## a bilayer of α-In2Se3-type Al2Te3 (fourfold side down) midway between AbBcA BcCaB and AbBcA CaAbC stacking, sites lettered from the bottom, anions in capitals
rev-vdW-DF2 results
remark: not checked against measurements; rough, as the gap is nearly or fully closed; sensitive to the choice of valence shells
energy relative to AbBcA BcCaB stacking: 25.54 meV per unit cell
interlayer spacing between the facing atomic planes: 3.572 Å